According to r2SCAN meta-GGA, ScGa (No. 123) has a field gradient Vzz (Sc) of 0.42 ×10²¹ V/m², a field gradient's asymmetry (Sc) of 0.00, a quadrupole coupling size (Sc) of 2.22 MHz, a highest NQR line (Sc) of 0.476 MHz, a field gradient Vzz (Ga) of -7.35 ×10²¹ V/m² and a field gradient's asymmetry (Ga) of 0.00.

At the r2SCAN+rVV10 shifted to the HSE06 gap level, Mg5Te4S (P3m1) shows a refractive index at long wavelengths of 2.23, an electronic permittivity of 4.97, a refractive index at 589 nm of 2.35, a birefringence at long wavelengths of 0.032, a birefringence at 589 nm of 0.044 and an onset of direct absorption at 1 per μm of 3.13 eV.

At the r2SCAN+rVV10 level, C28H28Cl2Sn2 (No. 2) shows an elastic constant (C11) of 9.8 GPa, an elastic constant (C12) of 11.7 GPa, an elastic constant (C13) of 6.8 GPa, an elastic constant (C22) of 20.5 GPa, an elastic constant (C23) of 6.9 GPa and an elastic constant (C33) of 16.2 GPa.

At the r2SCAN meta-GGA level, SnTaNbO6 (No. 8) shows a hole density of states mass of 5.1 m_e, an effective density of valence states at 300 K of 2.9e+20 per cm³ and a distance to the next valence band of 1.94 eV.